First-principles data

| Formula | Symmetry | System | Functional | Ionization potential [eV] |
|---|---|---|---|---|
| SnGe2SeTe2 | P3m1 | (11-20) face, film thickness 6.3 Å | PBE0@PBE | 5.11 |